First-principles data

Q: What does hybrid DFT (HSE06) give for a neutral Co-on-Ge antisite defect (CoGe) in Co$_3$Ga$_3$Ge (space group R$\bar{3}$m) (pure-element reservoirs, 28-atom supercell) (remark: doubtful: it includes the strain energy of another functional's geometry)?
A: The defect formation enthalpy ΔH$_f$ is -0.46 eV.

Task: estimate the HSE06+D3(BJ) result for neutral interstitial Te (Te$_{i}$) in WMo$_3$S$_7$Te (space group Pm) (pure-element reservoirs, 24-atom supercell) (remark: doubtful: it includes the strain energy of another functional's geometry).
Answer: defect formation enthalpy ΔH$_f$ 2.12 eV